| compound | functional | remark | segregation energy from the same defect in bulk TaN (negative if bound) [eV] |
|---|---|---|---|
| diffusion of the pair of substitutional O and a vacancy on N sites along the (10-12) twin boundary in WC-type TaN | GGA-PBEsol | not checked against measurements; not relaxed in its magnetic state | -2.88 |